First-principles data

Task: estimate the DFT-r2SCAN result for nickel monogermanide (Pnma) (MnP structure with b < a < c, under uniaxial tensile stress in the [001] direction).
Answer: interatomic distance for the most elongated Ni–Ni neighbor pair under 0% tensile strain 2.817 Å, interatomic distance for the most elongated Ni–Ni neighbor pair under 1% tensile strain 2.845 Å, interatomic distance for the most elongated Ni–Ni neighbor pair under 2.5% tensile strain 2.881 Å, interatomic distance for the most elongated Ni–Ni neighbor pair under 5% tensile strain 2.950 Å, interatomic distance for the most elongated Ni–Ni neighbor pair under 6.2% tensile strain 3.003 Å and interatomic distance for the most elongated Ni–Ni neighbor pair under 6.9% tensile strain 3.036 Å